Simulation summary

Ni2Pd5Sb (001) (I4/mmm, #139) by r²SCAN → surface energy 1.21 J/m2
CoF2 (P-31m, #162), transition: Curie by r2SCAN+U fit to orders → mean-field Curie temperature by the fit to orders 85 K, Curie-Weiss temperature by the fit to orders -50 K, magnon bandwidth by the fit to orders 18 meV, spin-wave stiffness by the fit to orders 92 meV Å²; vs experimental value: CoF2 (rutile, P42/mnm): Curie-Weiss temperature -52.7 K (magnetic susceptibility)
chalcopyrite CdSiAs2 (101) by r²SCAN → surface energy 0.77 J/m2
Sb2Si3S6 (I-43m, #217) by r2SCAN+rVV10 → mass that the first step gives off as S 37.0 %
Ni2MnO4 (P-1) by r2SCAN+U → energy of formation -1.35 eV/atom
GaGeCO6 (P21/c, #14) by r2SCAN+rVV10 → volume 13.1 Å³/atom
ThCuAsSe (P-3m1, #164) by r²SCAN → net moment 0.00 μB/atom
double perovskite Ba2MnWO6 by r²SCAN → magnetisation μ0M in r2SCAN 0.00 T
Ba7ScHf6O20(OH) (P1, #1) by r²SCAN → shear modulus 98 GPa, Young's modulus 244 GPa
Co2Sb2O5 (P21/c, #14) by r2SCAN+U+rVV10 → density 5.53 g/cm³, energy above competing phases 84 meV/atom
TlVO3 (Pm-3m, #221) by r²SCAN → net moment 0.09 μB/atom
PbMoO4 (P2/c) by r²SCAN → energy of formation -1.91 eV/atom; vs experimental value: PbMoO4 (wulfenite, I41/a): formation enthalpy -1051.9 kJ/mol, or -1.817 eV/atom (298.15 K)
La2Zn3P4 (Pmn21, #31) by r2SCAN+rVV10 → volume 20.5 Å³/atom
Mg3Sb2As4 (C2/m, #12) by r2SCAN+rVV10 → density 4.46 g/cm³, energy above competing phases 159 meV/atom, cohesive energy 2.88 eV/atom, states at Fermi level 0.07 per eV per atom
Ca2ZrO3 (P4/mmm, #123) by r²SCAN → density 3.80 g/cm³, energy above competing phases 188 meV/atom, cohesive energy 6.00 eV/atom, states at Fermi level 0.20 per eV per atom
Ca3CrO4 (Pmmm) by r²SCAN → volume 13.1 Å³/atom
Li2MnGeO4 (Pmn21) by r2SCAN+U → density 3.83 g/cm³
Re2TcO6 (P-31m) by r²SCAN → net moment 0.00 μB/atom
HgTl2Te (P4/mmm, #123) by r2SCAN+rVV10 → volume 30.1 Å³/atom
MnFeGe (P-3m1, #164) by r²SCAN (remark: not an altermagnet, but too close in energy to one to be ranked) → spin polarisation of a current along its best direction 0.00 %, largest altermagnetic splitting 0.00 eV, mean altermagnetic splitting 0.000 eV
LaVF7 (P21, #4) by r2SCAN+U+rVV10 → volume 14.3 Å³/atom
ZrTa2O6 (P42/mnm) by HSE → volume 12.1 Å³/atom
Mn2VI6 (Pnnm, #58) by r2SCAN+U+rVV10 → shear modulus 17 GPa, Young's modulus 43 GPa
ScVAsSe2 (P21/m, #11) by r2SCAN+rVV10 → density 5.02 g/cm³, energy above competing phases 235 meV/atom, cohesive energy 4.63 eV/atom
NiFe4W3O16 (C2, #5) by r2SCAN+U (remark: the magnetic order is undecided) → net moment 0.33 μB/atom
RaTi2Sb2 (I4/mmm) by r²SCAN → density 6.35 g/cm³, energy above competing phases 44 meV/atom, cohesive energy 3.93 eV/atom, states at Fermi level 0.33 per eV per atom
LiAgF4 (C2/m, #12) by r²SCAN → volume 12.2 Å³/atom
Y2ZrGeSe6 (P21/c, #14), no spin by r2SCAN+rVV10 → energy of formation -1.54 eV/atom
Y2Mg2RhIr4Zn3 (Pm, #6) by r²SCAN → shear modulus 58 GPa, Young's modulus 154 GPa
ε-Fe5Al8 by r²SCAN → theoretical band gap 0.00 eV
Cu2Cd2O5 (Fdd2, #43) by r²SCAN → theoretical least direct gap 0.77 eV
Al2HfS5 (R3m, #160) by r2SCAN+rVV10 → theoretical band gap 0.55 eV